Computed values

Crystal, Symmetry, Theory, Sizes of the largest moments within atomic spheres (Cu) [μB]
C9H11ClCuN6, Pmn2_1, hybrid DFT (HSE06), 0.73